Within ωB97M-V/SMD//B3LYP-D4, the wet-etch intermediate for breaking the Sn-N bond of Sn(OH)3-NHSn(OH)3 (cluster model for the oxidised surface of Sn nitride) with aqueous H3PO4 (3 further explicit waters, etchant at 1 mol/L, a path on which the metal first binds the new group; at this point: with the bond whole and a new group other than water on the metal) is found to have a Sn-N Wiberg bond order (bond to the leaving group) of 0.52.